First-principles data

a free-standing (100) film of 6 cation layers cut from antipolar orthorhombic (Pbca) HfO2, indexed on a 10.0 × 5.2 × 5.0 Å cell, with 1 HCl taken up on each face per 26 Å² cell | r2SCAN+rVV10 (remark: not checked against measurements; sensitive to the arrangement of H; the k-mesh can miss a band edge) | electron affinity from the bulk CBM, averaged over both surfaces: 3.73 eV
a free-standing (011) film of 8 cation layers cut from monoclinic (P21/c) Hf0.5Zr0.5O2, Hf and Zr in alternate planes, with 2 × (O replaced by 2 F) on each face per 38 Å² cell | r2SCAN+rVV10 (remark: not checked against measurements; the k-mesh can miss a band edge) | electron affinity from the bulk CBM, averaged over both surfaces: 5.38 eV
m-ZrO2 (100) slab in vacuum (P21/c, 6 cation layers), 2 O replaced by NH on each surface per 28 Å² cell | one-shot HSE06 on r2SCAN+rVV10 orbitals and geometries (remark: not checked against measurements; sensitive to the arrangement of H; the k-mesh can miss a band edge) | electron affinity from the bulk CBM, averaged over both surfaces: 1.58 eV